First-principles data

- intermediate in the aqueous oxidation of the Ga-Sb bond of Ga(OH)2(H2O)-SbH2 (a cluster model of GaSb) by H2O2, 3 further explicit waters, etchant at 1 mol/L, multistep oxidation; at this point: with the bond whole and a new group other than water on the metal: B3LYP-D4/C-PCM Ga–Sb_LG distance (LG: leaving group) 2.620 Å
- reaction intermediate for Ga–Sb bond cleavage by OH⁻ in the GaSb cluster model Ga(OH)2(H2O)-SbH2 in aqueous solution, 3 further explicit waters, etchant at 1 mol/L, hydrolysis; at this point: with the bond broken and no new group other than water on the metal: B3LYP-D4/C-PCM Ga–Sb_LG distance (LG: leaving group) 4.298 Å